crystal & method & C–Cl distance in the transition state, breaking bond [Å] & rigid-slab imaginary frequency at the first-order saddle point, given as a positive number [1/cm] & net QTAIM charge on the adsorbate in the transition state [e] & ZPE correction to E$_{a}$,fwd [eV] \\
\hline
*CH$_{3}$Cl → *CH$_{3}$ + *Cl on Ni$_{2}$Al$_{3}$(10-11) (Al-terminated) & rev-vdW-DF2 & 2.24 & 305 & -0.55 & -0.09 \\
CH$_{3}$Cl(ads) → CH$_{3}$(ads) + Cl(ads) on the Cu(111) surface & rev-vdW-DF2 & 2.55 & 205 & -0.36 & -0.13 \\